Simulation summary

Q: What does ωB97M-V/SMD//B3LYP-D4 give for the first intermediate in the aqueous cleavage of the Si-O bond of Si(OH)3-OTi(OH)3 (a cluster model of a silicate of Ti) by water (helped by H3PO4) (3 further explicit waters, etchant at 1 mol/L, associative path; at this point: adduct)?
A: The Si-O WBO (bond to leaving group) is 0.61, the partial charge on the central Si from IAO population analysis is 1.88 e and the IAO charge q(O) of the leaving atom is -0.83 e.

Task: estimate the PBE0-D3(BJ)//ωB97X-D3(BJ) result for the gas-phase reaction CH3CH2OH + Si(CH3)(OSiH3)3 → CH4 + Si(OSiH3)3(OCH2CH3) (second reactant: a molecular model of a methyl; surface modeled: a low-k organosilicate) (remark: not checked against measurements).
Answer: Δ‡H at 298 K (singlet PES, referenced to separated reactants) 153.3 kJ mol⁻¹

Q: What does r2SCAN+rVV10 give for SiH4 adsorbed on bare rutile-phase TiO2(110) (undissociated, 0.87 molecules/nm²) (remark: at best metastable, as a reacted form is lower in r2SCAN+rVV10)?
A: The net charge of the adsorbed species by Bader partitioning is 0.06 e and the vacuum level shift ΔE_vac due to adsorption is -0.39 eV.

Task: estimate the CCSD(T)//ωB97X-D3(BJ) result for dissociative electron ionisation of an isolated ReO3Cl molecule into ReO3⁺, atomic chlorine and 2 outgoing electrons (remark: not checked against measurements; some of this molecule's thresholds have a large triples correction).
Answer: reaction threshold energy from thermochemistry at 0 K 14.56 eV

Q: What does harmonic transition-state theory on rev-vdW-DF2 give for decomposition of surface-bound SiH3OC(CH3)(CHC(CH3)(O)) to adsorbed acetylacetonate and adsorbed SiH3 on molybdenum (111) (acac: acetylacetonate) (remark: this method missed its lab check on barriers; it probably has a faster way to split; only an estimate, as no saddle converged)?
A: The base-10 logarithm of the per-site reverse rate constant in s⁻¹ at 300 °C and unit coverages is -2.6 and the log10 γ at 300 °C, γ = reaction probability per gas-surface collision is 0.0.

Q: What does r2SCAN+rVV10 on rev-vdW-DF2 geometries give for an ordered monolayer of the thiol C11H25NS (R-SH → RS* + ½ H2, R = 11-aminoundecyl) on pristine Ru(0001) (coverage 4.54 molecules nm⁻², 2 per surface cell) (remark: this kind of calculation missed its lab check; such changes were mostly too negative)?
A: The ΔΦ is -2.13 eV.

Task: estimate the RPBE result for a Si dangling bond (backed by three Si, a model of the Pb1 centre) near the interface of SiO2 on Si(001) (0.6 Å into the Si from interface 2, total charge 0, reaction: Si-H + NH3 → Si-NH2 + H2) (remark: one path at one site in one model; an end point may not be fully relaxed; the path dips below its start; not checked against measurements).
Answer: initial-state energy relative to the isolated neutral passivated site and gas-phase NH3 1.76 eV

Q: What does DLPNO-CCSD(T)/CBS//B3LYP-D4 plus ωB97M-V/SMD solvation give for the transformation of HF plus SiH(OH)(GeH3)(SiH3) into SiF(OH)(GeH3)(SiH3) plus H2 under aqueous conditions (1 M undissociated species in pure water, implicit solvent only) (remark: checked against only a few measurements; the continuum hydrates HF too weakly)?
A: The free-energy change ΔG from reactants to products at 25 °C is -106.7 kJ mol⁻¹.